First-principles data

Calculations on Sc incorporated on the Ti sublattice in TiVMo2O6 (R3, rhombohedral) (site fraction 1/4) with r2SCAN+rVV10 (remark: doubtful: the cells may differ in a second way, such as a distortion that only some of them made, so their differences needn't come from the stated change) yield an electronic DOS in a window of about ±0.4 eV centered on the Fermi energy of 0.160 states/eV per atom and a spin polarization near the Fermi level of -12.74 %.